Calculated properties

Compound, Symmetry, Case, Functional, Remark, Result
alpha-quartz germanium dioxide, "P3121, trigonal", "phosphorus–nitrogen complex (P_Ge–N_O), charge state 0", r²SCAN, -, q_Bader(O) averaged over 2 atoms 2.0 Å from the defect center -1.44 e; Bader charge on a single O atom at 2.1 Å from the defect centre -1.43 e; Bader charge on a single Ge atom at 2.3 Å from the defect centre 2.44 e; Bader charge on a single Ge atom at 3.0 Å from the defect centre 2.53 e; Bader charge on a single O atom at 3.0 Å from the defect centre -1.26 e; q_Bader(O) averaged over 2 atoms 3.3 Å from the defect center -1.25 e
clean TiN(100) surface after uptake of 5.6 I atoms/nm², -, "reaction HI(g) → I(surface) + 1/2 H2(g), 0.71 nm² slab cell", r2SCAN+rVV10, not checked against measurements, "integral reaction energy at this coverage, averaged from zero coverage -1.78 eV"
amorphous In-Zn oxide (In:Zn = 1:1), -, "H atom (neighbours Zn at 1.64 Å (which has 3 O), In at 1.91 Å (4 O); nearest O at 2.90 and 2.96 Å) at an O vacancy holding one H (charge 0; as H on metal; the missing O was bonded to 1 In and 2 Zn; nearest metals Zn at 1.6 Å, In at 2.1 Å, Zn at 2.3 Å, In at 2.9 Å and Zn at 3.4 Å)", HSE06 on r2SCAN geometries, not checked against measurements; a learned potential made the glass; this form is never the stable one in HSE06, ¹H isotropic hyperfine coupling constant 38.4 MHz; principal value of A(¹H) with the smallest magnitude 34.6 MHz; intermediate-magnitude principal value of the ¹H hyperfine tensor 34.8 MHz; ¹H hyperfine coupling tensor principal component (largest in magnitude) 45.8 MHz
bare Cu(110) surface, -, "ordered monolayer of the phosphonic acid C10H6F17O3P (R-PO(OH)2 → RPO3H* + ½ H2, R = 1H,1H,2H,2H-perfluorodecyl), 2-molecule cell, 3.19 molecules/nm²", optB88-vdW on rev-vdW-DF2 geometries, not checked against measurements; a thicker slab binds a little more weakly, "per-molecule reaction energy ΔEr (from the uncoated surface and gaseous reactant, ΔEr < 0 favorable) -3.12 eV"
"bare Si(111), with adatoms and rest atoms (2×2)", -, "S atom (bonded to H and C, and to Si of the surface) of intact adsorbed EtSH, coverage 0.65 per nm²", HSE06 ΔSCF on r2SCAN+rVV10 geometries, "its lab check passed, but had no case like this; the real surface's full reconstruction is left out; at best metastable, as a reacted form is lower; less sure, as electrons probably drifted into a level that the hole pulls down", binding energy Eb of the sulfur 2p3/2 level with respect to the vacuum level of the surface without adsorbates (calibrated to one measured line) 169.46 eV
amorphous InGaZnO4 (cooled at 3 K/ps), -, "Zn atom (bonded to 4 O; 2.54 Å from the defect) at an O vacancy (charge +2; the missing O was bonded to 2 In and 2 Zn; nearest metals Zn at 2.1 Å, In at 2.2 Å, In at 2.3 Å, Zn at 2.5 Å and Ga at 2.7 Å)", LAK on r2SCAN geometries, such values missed their lab check; a learned potential made the glass; includes a lasting rearrangement of the glass, ⁶⁷Zn NQCC (C_Q) 24.7 MHz
Ti at the Σ11 (332)[1-10] symmetric tilt grain boundary of fcc Al, -, "Al substitutional site, 3.0 Å off the boundary plane, 1 solute/1.12 nm²", r²SCAN, this method missed its lab check; may depend on the cell's size, segregation energy relative to a substitutional site in bulk Al (negative = favorable segregation) 0.15 eV
4H-silicon carbide, "P63mc, hexagonal", "scandium–oxygen complex (Sc_Si–O_C), 4H polytype, charge 0, spin 1/2, on the hexagonal site of C and the quasi-cubic site of Si, about C1 symmetry, nucleus: Sc with 1 O at 2.05 Å and 3 C at 2.11 to 2.15 Å, part of the defect, 3.05 Å from the atom with the most spin", PBEsol on HSE06 geometries, transition-metal guests' couplings missed their lab check, Fermi contact hyperfine coupling of ⁴⁵Sc 24.8 MHz; (A∥ − a_iso)/2 for the ⁴⁵Sc nucleus 12.8 MHz
Ga dangling bond back-bonded to three N atoms near the interface of SiO2 on the polar faces of GaN, -, "0.7 Å into the GaN from interface 1, the Ga face, (0001), of GaN against SiO2, total charge 0, reaction: among the atoms of Ga-H + NH3, a step that breaks Ga-H and N-H and forms Ga-N and H-H", RPBE, one path at one site in one model; a more direct path may be much lower; not checked against measurements, energy of the activated complex (ref. charge-neutral passivated site alone and free NH3) 0.85 eV
transformation of surface-bound Hf(NH2)Br4 into surface-bound Hf(HBr)(NH)Br3 on the hafnium/nitrogen-terminated (100) face of HfN, -, -, harmonic transition-state theory on optB88-vdW//rev-vdW-DF2, the same calculation in rev-vdW-DF2 missed its lab check on barriers, log10 of the forward rate constant in s⁻¹ at 200 °C -3.4; log10 of the forward rate constant in s⁻¹ at 300 °C -0.3; log10 of the forward rate constant in s⁻¹ at 400 °C 1.9; lg(k_rev/s⁻¹) at 300 °C 12.3
tantalum nitride, "P-62m, hexagonal", "manganese diffusing by the vacancy mechanism, occupying the Ta lattice site, associated with a missing Ta atom", r²SCAN, not checked against measurements; may not be converged with the cell's size, "Eb(solute–vacancy), with Eb > 0 for attraction -0.42 eV"
reaction Ni(iPr-amd)2* → Ni(CH3CH(CH3)NC(CH3)NC(CH3)CH3)(iPr-amd)* + H* on Al/Ni-terminated NiAl(110) precovered with 8.5 H per nm², -, "1.64 nm² cell, iPr-amd: N,N'-diisopropylacetamidinate", r2SCAN+rVV10//rev-vdW-DF2, "the same calculation in rev-vdW-DF2 missed its lab check on clean surfaces' barriers; the barrier may be far too high, as the path may not begin at the reactant's lowest pose; the surface itself rearranges; the clean surface was searched harder than the layer", "ΔEa,app (covered − clean), with gas-phase reference states 0.54 eV"
"SiH3N(CH3)2* → SiH2N(CH3)2* + H* on Br-precovered, Si-terminated Mo3Si(110) (7.4 Br/nm²)", -, slab cell with a surface area of 1.35 nm², harmonic transition-state theory on optB88-vdW//rev-vdW-DF2, "the same calculation in rev-vdW-DF2 missed its lab check on clean surfaces' barriers; getting through the layer probably has a higher barrier; may be too fast, as any rise to the separated fragments isn't counted", "log10 of the forward rate constant in s⁻¹ at 200 °C -3.2; log10 of the forward rate constant in s⁻¹ at 300 °C -1.0; log10 of the forward rate constant in s⁻¹ at 400 °C 0.5; log10(sr) at 300 °C, with sr the reactive sticking coefficient without blocking by the layer -12.7"
"cyclo[CH2CH2CHCHCHCHCHCH]/η2-CuAl(001), Al/Cu termination, axes b < c < a", -, -, detailed balance with unit sticking on optB88-vdW//rev-vdW-DF2, the same calculation in rev-vdW-DF2 missed its lab check on binding energies, log10(kd/s⁻¹) for desorption at 200 °C -10.8; log10(kd/s⁻¹) for desorption at 300 °C -5.7; log10(kd/s⁻¹) for desorption at 400 °C -2.1
hydroxyl-covered hexagonal La2O3(0001) bearing 10.0 OH groups per square nanometer, -, "C atom (bonded to 3 H and O) of intact adsorbed MeOH, adsorbed at an areal density of 0.83/nm²", r2SCAN ΔSCF on r2SCAN+rVV10 geometries, "its lab check passed, but had no case like this; one of several forms of this termination; the surface is metastable, as it has a lower form; a bond of the surface opens; a little less sure, as it converged slowly", binding energy Eb of the carbon 1s level with respect to the vacuum level of the surface without adsorbates (calibrated to one measured line) 290.49 eV
[Cd(C2H4NO2)2(H2O)2] in aqueous solution, -, "octahedral, singlet, ligand bound by 2 amine N and 2 carboxyl O; ligand, in any protonation state: glycinate", ωB97M-V/SMD//B3LYP-D4 with 12 explicit outer waters, -, total intrinsic atomic orbital (IAO) charge on the outer waters -0.23 e